{"formula": "isolated Ir atom on Ru(0001) precovered with 1 ML of fcc-site H", "xc": "r²SCAN+rVV10", "dTS(ad–H), shortest, lowest-barrier hop [Å]": 2.42, "Δz from the clean surface's topmost atom, at the saddle point of the hop with the lowest activation energy [Å]": 0.92, "QTAIM (Bader) charge at the saddle point of the lowest-barrier hop [e]": -0.16, "unsigned Hirshfeld spin moment of the adatom in the transition state for the easiest hop [μB]": 1.17}
{"formula": "a single Ru adatom on TiN(111), with a full layer of NH in the places of the next N", "xc": "r²SCAN+rVV10", "remark": "the adatom is metastable, as it's lower once it enters or rearranges the surface; it has partly or wholly broken a bond of the surface; an idealized termination", "nearest H neighbor distance at the minimum-energy binding site [Å]": 1.63, "vertical distance above the outermost atom of the clean surface, at the minimum-energy site [Å]": -0.05, "net atomic charge from Bader analysis at the most stable site [e]": 0.62, "abs(ms) of the adatom from Hirshfeld partitioning, lowest-energy adsorption site [μB]": 0.76}
{"formula": "single Cu adatom on 4H-SiC(0001), with one H on each top Si atom", "xc": "r²SCAN+rVV10", "dTS(ad–H), shortest, lowest-barrier hop [Å]": 1.75, "Δz from the clean surface's topmost atom, at the saddle point of the hop with the lowest activation energy [Å]": 0.87, "QTAIM (Bader) charge at the saddle point of the lowest-barrier hop [e]": 0.06, "unsigned Hirshfeld spin moment of the adatom in the transition state for the easiest hop [μB]": 0.64}